DFT results

According to PW91, a (001) film of CoPtNi (about 13 Å thick ({0001} on the underlying hexagonal axes)) has a theoretical band gap of 0.0 eV.

According to rSCAN, a sheet of Sb2SeTe2 (remark: doubtful) has an electron affinity (EA) of 4.7 eV.

According to r2SCAN meta-GGA, niobium-site tungsten (WNb) (site 4 of 4) in Nb6AsP5 (No. 5) (1 in 30) has a lattice constant a of 4.745 Å, a lattice parameter b of 11.51 Å, a unit cell dimension c of 7.477 Å, an average distance from the dopant site to its 6 nearest neighbors of 2.518 Å and a relative change in volume per atom of -0.421 %.

According to rigid-ion Morse (force field), the (0001) surface of alpha-quartz GeO2 (P3221) (9.5 Å film) has a γ_surf of 1.2 J/m^2.